First-principles data

Calculations on the aqueous cleavage of the Si-O bond of Si(OSiH3)(CH3)2-OSiH3 (a cluster model of a low-k organosilicate) by HF (3 further explicit waters, etchant at 1 mol/L, associative path) with r²SCAN-D4/SMD//B3LYP-D4 (remark: this method missed its lab check) yield a Gibbs energy change ΔG for forming the prereaction complex from the separated reactants at 25 °C of 30.0 kJ/mol, a relative Gibbs free energy of TS1 (Si-F bond forming and 2 H transfers, 25 °C, separated reactants set to zero) of 79.7 kJ/mol, a Gibbs energy of the addition intermediate at 25 °C measured from the isolated reactants of 76.6 kJ/mol, a Gibbs energy change from the separated reactants to transition state 2 (Si–O bond scission accompanied by 2 hydrogen transfers) at 25 °C of 82.1 kJ/mol and a Gibbs free energy of the product complex relative to the separated reactants at 25 °C of 21.4 kJ/mol.

With ωB97M-V/C-PCM//B3LYP-D4, we obtain for the aqueous cleavage of the Si-H bond of Si(SiH3)(NH2)(OH)-H (a cluster model of silicon with nitrogen) by HF2⁻ (3 further explicit waters, etchant at 1 mol/L, associative path) (remark: this method missed its lab check) a Gibbs energy change ΔG for forming the prereaction complex from the separated reactants at 25 °C of 37.2 kJ/mol, a ΔG‡(TS1) vs. separated reactants (Si–F formation, 25 °C) of 49.5 kJ/mol, a ΔG for forming the first intermediate, an adduct, from the separate reactants at 25 °C of -17.4 kJ/mol, a Gibbs free energy ΔG at 25 °C of the second transition state, in which the Si–O bond forms and hydrogen is transferred, referenced to infinitely separated reactants of 46.7 kJ/mol, a G(INT2, adduct) − G(separated reactants) at 25 °C of 12.9 kJ/mol and a Gibbs energy of the third transition state relative to the separated reactants (Si-H breaks and H transfer, 25 °C) of 47.5 kJ/mol.

Calculations on water-induced rupture of the Ge–Ge bond in the model SiGe cluster GeH(SiH<sub>3</sub>)<sub>2</sub>-GeH<sub>3</sub> in aqueous medium (model with 3 extra explicit waters, reacting directly in pure water without forming an adduct) with LC-ωPBE-D3(BJ)/SMD//B3LYP-D4 (remark: this method missed its lab check) yield a Gibbs energy change ΔG for forming the prereaction complex from the separated reactants at 25 °C of 18.7 kJ/mol, a G(TS1) − G(separated reactants) for Ge-O formation and Ge-Ge cleavage at 25 °C of 205.4 kJ/mol, a relative Gibbs energy ΔG of the intermediate (bond cleaved, incoming group bound to the central atom, 25 °C, separated reactants as zero) of 187.3 kJ/mol and a Gibbs free energy of the product complex relative to the separated reactants at 25 °C of 49.5 kJ/mol.

With LC-ωPBE-D3(BJ)/SMD//B3LYP-D4, we obtain for Si–Ge bond cleavage in SiH<sub>2</sub>(GeH<sub>3</sub>)-GeH<sub>3</sub> (a cluster model of SiGe) by aqueous F⁻ in the presence of NH<sub>4</sub>⁺ (direct reaction with 1 M pre-associated etchant without forming an adduct, 3 extra explicit solvent waters) (remark: this method missed its lab check) a Gibbs energy change ΔG for forming the prereaction complex from the separated reactants at 25 °C of 27.3 kJ/mol, a Gibbs energy of the first intermediate relative to the separated reactants (with the bond broken and a new group on the center, 25 °C) of 94.1 kJ/mol, a Gibbs energy of the 2nd intermediate with respect to the infinitely separated reactants at 25 °C (bond ruptured, new group attached to the centre) of 95.0 kJ/mol, a Gibbs free energy of TS3 (H transfer) relative to the separated reactants at 25 °C of 98.4 kJ/mol and a Gibbs free energy of the product complex relative to the separated reactants at 25 °C of -5.1 kJ/mol.

Calculations on the aqueous cleavage of the Si-O bond of Si(OH)2F-OSi(OH)3 (a cluster model of SiO2) by HF with HCl (3 further explicit waters, etchant at 1 mol/L, its parts already together, associative path) with ωB97M-V/C-PCM//B3LYP-D4 (remark: this method missed its lab check) yield a Gibbs energy change ΔG for forming the prereaction complex from the separated reactants at 25 °C of 24.8 kJ/mol, a ΔG<sub>TS1</sub> referenced to the separate reactants (Si–F bond making and H transfer, T = 25 °C) of 36.5 kJ/mol, a ΔG for forming the first intermediate, an adduct, from the separate reactants at 25 °C of 37.3 kJ/mol, a G(INT2, adduct) − G(separated reactants) at 25 °C of 20.2 kJ/mol, a ΔG(separated reactants → Si-O cleavage TS3) at 25 °C of 31.3 kJ/mol and a Gibbs free energy of the product complex relative to the separated reactants at 25 °C of 7.6 kJ/mol.

With r²SCAN-D4/SMD//B3LYP-D4, we obtain for the aqueous cleavage of the Si-H bond of Si(SiH3)(CH3)(OH)-H (a cluster model of silicon with carbon) by OH⁻ (3 added explicit waters, c(etchant) = 1 mol/L, along the associative path) (remark: this method missed its lab check) a Gibbs energy change ΔG for forming the prereaction complex from the separated reactants at 25 °C of -11.3 kJ/mol, a ΔG‡(TS1) vs. separated reactants (Si–O formation, 25 °C) of 42.4 kJ/mol, a Gibbs energy of the addition intermediate at 25 °C measured from the isolated reactants of 31.2 kJ/mol, a TS2 free energy referenced to the infinitely separated reactants (Si–H bond rupture and 2-fold H transfer, 25 °C) of 41.2 kJ/mol and a Gibbs free energy of the product complex relative to the separated reactants at 25 °C of -88.5 kJ/mol.

With r²SCAN-D4/SMD//B3LYP-D4, we obtain for HF attack on Si(OH)<sub>2</sub>F-OH in water with cleavage of the Si-O bond (3 added explicit waters, c(etchant) = 1 mol/L, along the associative path) (remark: this method missed its lab check) a Gibbs energy change ΔG for forming the prereaction complex from the separated reactants at 25 °C of 7.4 kJ/mol, a relative Gibbs free energy of TS1 (Si-F bond forming and 2 H transfers, 25 °C, separated reactants set to zero) of 32.2 kJ/mol, a ΔG for forming the first intermediate, an adduct, from the separate reactants at 25 °C of 15.7 kJ/mol, a G(INT2, adduct) − G(separated reactants) at 25 °C of 10.7 kJ/mol, a ΔG(separated reactants → Si-O cleavage TS3) at 25 °C of 18.9 kJ/mol and a Gibbs free energy of the product complex relative to the separated reactants at 25 °C of -5.3 kJ/mol.

Calculations on acid hydrolysis of the Zr–N bond by aqueous H<sub>3</sub>O⁺ in the Zr(OH)<sub>3</sub>-NHZr(OH)<sub>3</sub> cluster model of an oxidized zirconium nitride surface (reactants plus 3 explicit H2O, etchant conc. 1 M, hydrolysis route) with ωB97M-V/SMD//B3LYP-D4 (remark: this method missed its lab check; includes the metal's uptake of water; the metal may hold too few waters; forms with a further bridge, which can be much lower, were left out) yield a Gibbs energy change ΔG for forming the prereaction complex from the separated reactants at 25 °C of -164.8 kJ/mol and a Gibbs free energy of the product complex relative to the separated reactants at 25 °C of -184.6 kJ/mol.

With r²SCAN-D4/SMD//B3LYP-D4, we obtain for hydrolysis of the Ge–S bond in the GeS<sub>2</sub> cluster model GeH<sub>2</sub>(OH)-SGeH<sub>3</sub> by H2O in aqueous solution (associative mechanism, in pure water, 3 extra water molecules treated explicitly) (remark: this method missed its lab check) a Gibbs energy change ΔG for forming the prereaction complex from the separated reactants at 25 °C of 13.1 kJ/mol, a relative Gibbs free energy of TS1 (Ge-O bond forming and 3 H transfers, 25 °C, separated reactants set to zero) of 73.6 kJ/mol, a Gibbs energy of the addition intermediate at 25 °C measured from the isolated reactants of 78.7 kJ/mol and a Gibbs free energy of the product complex relative to the separated reactants at 25 °C of 36.3 kJ/mol.

With LC-ωPBE-D3(BJ)/SMD//B3LYP-D4, we obtain for aqueous-phase scission of the silicon–tin bond in Si(OH)<sub>3</sub>-SnH<sub>3</sub> (a molecular model for SiGeSn) by the OH⁻ ion (3 added explicit waters, c(etchant) = 1 mol/L, along the associative path) (remark: this method missed its lab check) a Gibbs energy change ΔG for forming the prereaction complex from the separated reactants at 25 °C of -9.3 kJ/mol, a ΔG<sub>TS1</sub> referenced to the separate reactants (Si–O bond making and H transfer, T = 25 °C) of 42.7 kJ/mol, a ΔG for forming the first intermediate, an adduct, from the separate reactants at 25 °C of 16.3 kJ/mol, a ΔG of TS2 vs. separated reactants (Si–Sn cleavage, 25 °C) of 43.5 kJ/mol, a Gibbs energy of the 2nd intermediate with respect to the infinitely separated reactants at 25 °C (bond ruptured, new group attached to the centre) of -55.3 kJ/mol and a Gibbs free energy of TS3 (H transfer) relative to the separated reactants at 25 °C of -21.3 kJ/mol.

Calculations on the H<sub>3</sub>PO<sub>4</sub>-induced splitting of the Si–N bond in a water-solvated silicon nitride cluster (Si(NH<sub>2</sub>)<sub>2</sub>F-NHSiH<sub>3</sub>) (4 added explicit waters, c(etchant) = 1 mol/L, along the associative path) with PBE0-D3(BJ)/SMD//B3LYP-D4 (remark: this method missed its lab check) yield a Gibbs energy change ΔG for forming the prereaction complex from the separated reactants at 25 °C of -1.3 kJ/mol, a ΔG‡(TS1) vs. separated reactants (Si–O formation, 25 °C) of 5.1 kJ/mol, a ΔG for forming the first intermediate, an adduct, from the separate reactants at 25 °C of -37.3 kJ/mol, a free energy at 25 °C of the second activated complex (2 hydrogen transfers) relative to the sum of the individual reactant free energies of -19.2 kJ/mol, a G(INT2, adduct) − G(separated reactants) at 25 °C of -62.1 kJ/mol and a Gibbs energy ΔG of transition state 3 (silicon–oxygen bond formation) at 25 °C with respect to the reactants at infinite separation of -35.1 kJ/mol.

With r²SCAN-D4/SMD//B3LYP-D4, we obtain for the aqueous cleavage of the Si-N bond of Si(OH)3-NHSiH3 (a cluster model of silicon nitride) by NH2OH (by its O) (3 added explicit waters, c(etchant) = 1 mol/L, along the associative path) (remark: this method missed its lab check) a Gibbs energy change ΔG for forming the prereaction complex from the separated reactants at 25 °C of 6.2 kJ/mol, a ΔG‡(TS1) vs. separated reactants (Si–O formation, 25 °C) of 68.7 kJ/mol, a ΔG for forming the first intermediate, an adduct, from the separate reactants at 25 °C of 46.6 kJ/mol, a Gibbs free energy change from the isolated reactants to the second transition state (hydrogen transfer) at 25 °C of 41.7 kJ/mol, a G(INT2, adduct) − G(separated reactants) at 25 °C of 29.7 kJ/mol and a ΔG(separated reactants → Si-N cleavage TS3) at 25 °C of 32.9 kJ/mol.

With PBE0-D3(BJ)/SMD//B3LYP-D4, we obtain for the breaking of the Si-N bond by NH<sub>2</sub>O⁻(aq) in SiN_x modeled as the cluster Si(NH<sub>2</sub>)<sub>2</sub>F-NHSiH<sub>3</sub> (3 added explicit waters, c(etchant) = 1 mol/L, along the associative path) (remark: this method missed its lab check) a Gibbs energy change ΔG for forming the prereaction complex from the separated reactants at 25 °C of 13.5 kJ/mol, a ΔG‡(TS1) vs. separated reactants (Si–O formation, 25 °C) of 47.2 kJ/mol, a ΔG for forming the first intermediate, an adduct, from the separate reactants at 25 °C of -10.4 kJ/mol, a Gibbs free energy change from the isolated reactants to the second transition state (hydrogen transfer) at 25 °C of 0.2 kJ/mol, a G(INT2, adduct) − G(separated reactants) at 25 °C of -13.2 kJ/mol and a Gibbs energy ΔG of transition state 3 (silicon–oxygen bond formation) at 25 °C with respect to the reactants at infinite separation of 43.8 kJ/mol.

Calculations on the aqueous cleavage of the Si-O bond of Si(OH)3-OH by NH2OH (by its O) (3 added explicit waters, c(etchant) = 1 mol/L, along the associative path) with LC-ωPBE-D3(BJ)/SMD//B3LYP-D4 (remark: this method missed its lab check) yield a Gibbs energy change ΔG for forming the prereaction complex from the separated reactants at 25 °C of 21.2 kJ/mol, a ΔG‡(TS1) vs. separated reactants (Si–O formation, 25 °C) of 52.4 kJ/mol, a ΔG for forming the first intermediate, an adduct, from the separate reactants at 25 °C of 39.6 kJ/mol, a Gibbs free energy change from the isolated reactants to the second transition state (hydrogen transfer) at 25 °C of 73.8 kJ/mol, a G(INT2, adduct) − G(separated reactants) at 25 °C of 72.4 kJ/mol and a Gibbs free energy of the product complex relative to the separated reactants at 25 °C of 31.3 kJ/mol.

With ωB97M-V/C-PCM//B3LYP-D4, we obtain for the aqueous cleavage of the Si-F bond of Si(OSiH3)(OH)2-F (a cluster model of fluorinated SiO2) by acid hydrolysis with H3O⁺ (3 added explicit waters, c(etchant) = 1 mol/L, along the associative path) (remark: this method missed its lab check; probably too high, as the hydronium must stay beside the bond) a Gibbs energy change ΔG for forming the prereaction complex from the separated reactants at 25 °C of 41.8 kJ/mol, a ΔG‡(TS1) vs. separated reactants (Si–O formation, 25 °C) of 75.6 kJ/mol, a ΔG for forming the first intermediate, an adduct, from the separate reactants at 25 °C of 72.1 kJ/mol, a Gibbs free energy change from the isolated reactants to the second transition state (hydrogen transfer) at 25 °C of 101.5 kJ/mol, a G(INT2, adduct) − G(separated reactants) at 25 °C of 96.0 kJ/mol and a free energy of the third transition state (Si-F bond breaking with hydrogen transfer) with respect to the isolated reactants at 25 °C of 114.0 kJ/mol.

With DLPNO-CCSD(T)/CBS//B3LYP-D4 plus ωB97M-V/SMD solvation, we obtain for aqueous-phase scission of the germanium–silicon bond in GeH<sub>2</sub>(SiH<sub>3</sub>)-SiH<sub>3</sub> (a molecular model for SiGe) by the OH⁻ ion (3 additional explicit water molecules, 1 M etchant, direct pathway without adduct formation) (remark: this method missed its lab check) a Gibbs energy change ΔG for forming the prereaction complex from the separated reactants at 25 °C of 35.9 kJ/mol, a relative Gibbs energy ΔG of the intermediate (bond cleaved, incoming group bound to the central atom, 25 °C, separated reactants as zero) of 114.2 kJ/mol, a Gibbs free energy change from the isolated reactants to the second transition state (hydrogen transfer) at 25 °C of 126.5 kJ/mol and a Gibbs free energy of the product complex relative to the separated reactants at 25 °C of 31.9 kJ/mol.

With r²SCAN-D4/SMD//B3LYP-D4, we obtain for the aqueous oxidation of the Ge-Ge bond of GeH2(GeH3)-GeH3 (a cluster model of germanium) by peracetic acid with HF (+3 explicit H2O, [preassociated etchant] = 1 M, one-step oxidation) (remark: this method missed its lab check) a Gibbs energy change ΔG for forming the prereaction complex from the separated reactants at 25 °C of 26.4 kJ/mol, a Gibbs energy of the transition state relative to the separated reactants (2 Ge-O bonds form, Ge-Ge breaks, O-O breaks and H transfer, 25 °C) of 88.7 kJ/mol and a Gibbs free energy of the product complex relative to the separated reactants at 25 °C of -325.9 kJ/mol.

Calculations on the aqueous cleavage of the Sn-O bond of Sn(OH)3-OSi(OH)3 (a cluster model of a silicate of Sn) by acid hydrolysis with H3O⁺ (reactants plus 3 explicit H2O, etchant conc. 1 M, hydrolysis route) with PBE0-D3(BJ)/SMD//B3LYP-D4 (remark: this method missed its lab check; includes the metal's uptake of water; the metal may hold too few waters; forms with a further bridge, which can be much lower, were left out) yield a Gibbs energy change ΔG for forming the prereaction complex from the separated reactants at 25 °C of -32.3 kJ/mol, a Gibbs free energy of activation for Sn–O bond cleavage at 25 °C relative to the separated reactants of 7.3 kJ/mol and a Gibbs free energy of the product complex relative to the separated reactants at 25 °C of -10.2 kJ/mol.

With r²SCAN-D4/SMD//B3LYP-D4, we obtain for silicon–nitrogen bond rupture by H2O in a cluster model of polysilazane or hydrogen-rich nitride, SiH(NH<sub>2</sub>)<sub>2</sub>-NHSiH<sub>3</sub>, with assistance from H<sub>3</sub>PO<sub>4</sub>(aq) (3 added explicit waters, c(etchant) = 1 mol/L, along the associative path) (remark: this method missed its lab check) a Gibbs energy change ΔG for forming the prereaction complex from the separated reactants at 25 °C of -8.0 kJ/mol, a ΔG‡(TS1) vs. separated reactants (Si–O formation, 25 °C) of 1.2 kJ/mol, a ΔG for forming the first intermediate, an adduct, from the separate reactants at 25 °C of -32.4 kJ/mol, a free energy at 25 °C of the second activated complex (2 hydrogen transfers) relative to the sum of the individual reactant free energies of -19.9 kJ/mol, a G(INT2, adduct) − G(separated reactants) at 25 °C of -71.8 kJ/mol and a Gibbs energy ΔG of transition state 3 (silicon–oxygen bond formation) at 25 °C with respect to the reactants at infinite separation of -31.6 kJ/mol.

With r²SCAN-D4/SMD//B3LYP-D4, we obtain for the aqueous cleavage of the Si-O bond of SiF3-OSi(OH)2F (a cluster model of SiO2) by OH⁻ (3 further explicit waters, etchant at 1 mol/L, associative path) (remark: this method missed its lab check) a Gibbs energy change ΔG for forming the prereaction complex from the separated reactants at 25 °C of -38.5 kJ/mol, a ΔG for forming the first intermediate, an adduct, from the separate reactants at 25 °C of -43.1 kJ/mol, a free energy at 25 °C of the second activated complex (2 hydrogen transfers) relative to the sum of the individual reactant free energies of -49.8 kJ/mol, a G(INT2, adduct) − G(separated reactants) at 25 °C of -95.6 kJ/mol, a Gibbs energy ΔG of transition state 3 (silicon–oxygen bond formation) at 25 °C with respect to the reactants at infinite separation of -55.6 kJ/mol and a ΔG(INT3, adduct) vs. separated reactants at 25 °C of -66.7 kJ/mol.

Calculations on the aqueous GeF<sub>3</sub>-H + F⁻ reaction (Ge–H scission) (3 added explicit waters, c(etchant) = 1 mol/L, along the associative path) with r²SCAN-D4/SMD//B3LYP-D4 (remark: this method missed its lab check) yield a Gibbs energy change ΔG for forming the prereaction complex from the separated reactants at 25 °C of 27.2 kJ/mol, a Gibbs energy of the addition intermediate at 25 °C measured from the isolated reactants of -23.6 kJ/mol, a Gibbs energy of the second transition state relative to the separated reactants (Ge-F forms, Ge-H breaks and 3 H transfers, 25 °C) of 41.5 kJ/mol and a Gibbs free energy of the product complex relative to the separated reactants at 25 °C of -70.9 kJ/mol.

Calculations on the aqueous etching reaction in which HF acts with H<sub>3</sub>PO<sub>4</sub> to split the Si–N bond of Si(OH)<sub>3</sub>-NH<sub>2</sub> (a model cluster for Si3N4) (3 extra explicit H2O, [preassociated etchant] = 1 M, associative mechanism) with PBE0-D3(BJ)/SMD//B3LYP-D4 (remark: this method missed its lab check) yield a Gibbs energy change ΔG for forming the prereaction complex from the separated reactants at 25 °C of -19.7 kJ/mol, a ΔG<sub>TS1</sub> referenced to the separate reactants (Si–F bond making and H transfer, T = 25 °C) of 1.3 kJ/mol, a Gibbs energy of the addition intermediate at 25 °C measured from the isolated reactants of -46.1 kJ/mol, a ΔG of TS2 vs. separated reactants (Si–N cleavage, 25 °C) of -19.3 kJ/mol and a Gibbs free energy of the product complex relative to the separated reactants at 25 °C of -84.0 kJ/mol.

With ωB97M-V/SMD//B3LYP-D4, we obtain for Mo-O cleavage by aqueous acetic acid in a MoO<sub>2</sub>(OH)-OMoO<sub>2</sub>OH cluster representing MoO<sub>3</sub> (extra explicit waters: 3, etchant: 1 M, path: new group binds to the metal first) (remark: this method missed its lab check; includes the metal's uptake of water; the metal may hold too few waters; forms with a further bridge, which can be much lower, were left out) a Gibbs energy change ΔG for forming the prereaction complex from the separated reactants at 25 °C of 22.8 kJ/mol, a G(first intermediate) − G(separated reactants) at 25 °C (intermediate with the bond intact and a new non-water group on the metal) of -10.4 kJ/mol, a G(TS2) − ΣG(isolated reactants) for the Mo–O bond-forming step at 25 °C of 36.3 kJ/mol, a G(INT2) − G(separated reactants) at 25 °C (bond intact, new non-aqua ligand on the metal) of 11.2 kJ/mol, a Gibbs free energy of TS3 (H transfer) relative to the separated reactants at 25 °C of 17.8 kJ/mol and a Gibbs energy ΔG at 25 °C of the third intermediate referenced to the separated reactants (uncleaved bond, new ligand other than water at the metal centre) of 17.7 kJ/mol.

With ωB97M-V/C-PCM//B3LYP-D4, we obtain for the wet-etch step in which H<sub>3</sub>PO<sub>4</sub> in water breaks the Ge-O bond of the GeO<sub>2</sub> cluster model GeCl(OH)<sub>2</sub>-OGeH<sub>3</sub> (3 added explicit waters, c(etchant) = 1 mol/L, along the associative path) (remark: this method missed its lab check) a Gibbs energy change ΔG for forming the prereaction complex from the separated reactants at 25 °C of 13.2 kJ/mol, a ΔG‡(TS1) vs. separated reactants (Ge–O formation, 25 °C) of 18.3 kJ/mol, a ΔG for forming the first intermediate, an adduct, from the separate reactants at 25 °C of 9.8 kJ/mol, a Gibbs free energy change from the isolated reactants to the second transition state (hydrogen transfer) at 25 °C of 14.5 kJ/mol, a G(INT2, adduct) − G(separated reactants) at 25 °C of 15.6 kJ/mol and a Gibbs free energy of the product complex relative to the separated reactants at 25 °C of 58.0 kJ/mol.